Simulation summary

Within RPBE//r2SCAN+rVV10, the reaction H(g) → H(surface) on rearranged form of bare C54-TiSi2(001), after adsorbing 0.6 H per nm² (1.57 nm² cell) (remark: not checked against measurements) is found to have a coverage-averaged reaction energy, 0 → this coverage of -2.42 eV.
Within rev-vdW-DF2//r2SCAN+rVV10, the reaction 1/2 H2(g) → H(surface) on H/β-Ga2O3(010) (reconstructed, no other adsorbates, H coverage 20.4 nm⁻²) (1.37 nm² cell) (remark: not checked against measurements; a rebuilt layer, which a real surface needn't reach) is found to have a coverage-averaged reaction energy, 0 → this coverage of -0.19 eV and a mean ΔE_rxn from 14.6 nm⁻² up to this coverage of 0.21 eV.